When MgCdFe2S5 (P3m1, no. 156) is calculated with r²SCAN, the cell volume per atom is 20.6 Å³ per atom.
When NiMnSe2 (P-3m1, no. 164) is calculated with HSE, the computed electronic band gap is 1.30 eV.
We ran r2SCANh on KLiMoO4 (P6_3, no. 173) and found that its computed electronic band gap is 5.87 eV.
We ran r²SCAN on NaMnS2 (I-42d, no. 122) and found that its E(lowest non-FM order) − E(FM) is -34 meV per magnetic atom.
When La4Mn (P-3m1) is calculated with r²SCAN, the ΔEf is 0.11 eV per atom.
We ran a learned potential, which relaxed it where DFT didn't on LiGdMg7Ru (P4/mmm) and found that its MLFF-relaxed volume is 21.63 Å³ per atom, its MLIP formation energy of the MLIP-relaxed structure is 0.036 eV per atom and its energy above hull after MLIP-only relaxation is 111 meV per atom.
We ran an optimally tuned hybrid (PBE-based) on SrHgO2 (R-3m, no. 166) and found that its tuned short-range Hartree–Fock exchange fraction is 24.6 % and its quadratic spread of the Wannier function used to tune the functional is 1.39 Å².
When Ba2CoH5 (I4mm, no. 107) is calculated with r²SCAN, the cell volume per atom is 15.3 Å³ per atom.
When Y2O3 (R-3c) is calculated with r²SCAN, the net magnetization is 0.00 μ_B/atom.
We ran DD-r2SCANH with spin-orbit coupling on Cs3AuO3 (C2/m, no. 12) and found that its computed electronic band gap is 4.40 eV.
When CsTaS3 (P6_3mc, no. 186) is calculated with GGA-PBE, the cell volume per atom is 29.9 Å³ per atom.
We ran vdW-DF-cx on ordered Zr0.5Ti0.5Se2S (Pm, no. 6) and found that its energy per unit area required to peel a layer from the bulk is 24.4 meV Å⁻².
We ran r²SCAN on ZnNi3O4 (R-3m, no. 166) and found that its largest atom-resolved magnetic moment is 1.60 Bohr magnetons, its Js is 0.00 T and its E(lowest non-FM order) − E(FM) is -116 meV per magnetic atom.
When YOBr (R-3m, no. 166) is calculated with rev-vdW-DF2, the ΔEf is -3.07 eV per atom.
We ran GGA-PBE on Ba2NCl (R-3m, no. 166) and found that its computed electronic band gap is 1.10 eV.
We ran r2SCAN+rVV10 on NaAgCrO4 (Cmcm) and found that its theoretical density is 4.40 g/cm3, its formation energy ΔEcp relative to the most competing phases is 2 meV per atom and its atomisation energy per atom is 4.41 eV per atom.
When chalcostibite CuSbS2 is calculated with GGA-PBE, the computed electronic band gap is 0.77 eV. When it is measured, the optical gap is 1.5 eV (surface oxidised to antimony oxide, optical measurements).
When Ti2Ni2InSb (R3m) is calculated with r²SCAN, the cell volume per atom is 17.2 Å³ per atom.
When Mn2CuBe3 (P6_3/mmc, no. 194) is calculated with r²SCAN, the ΔEf is -0.18 eV per atom.
When LiMg2Ge (Fm-3m) is calculated with GGA-PBE, the cell volume per atom is 19.2 Å³ per atom.
We ran HSE on Ba2RhH5 (I4mm, no. 107) and found that its computed electronic band gap is 0.82 eV.
When HfVGe (P4/nmm, no. 129) is calculated with r²SCAN, the ΔEf is -0.69 eV per atom.
We ran r²SCAN on LiCrVS3 (Fddd, no. 70) and found that its largest atom-resolved magnetic moment is 2.78 Bohr magnetons, its Js is 0.00 T and its E(lowest non-FM order) − E(FM) is -56 meV per magnetic atom.
We ran r²SCAN on Ba2AlUO6 (Fm-3m, no. 225) and found that its theoretical density is 7.57 g/cm3, its formation energy ΔEcp relative to the most competing phases is -18 meV per atom and its atomisation energy per atom is 6.43 eV per atom.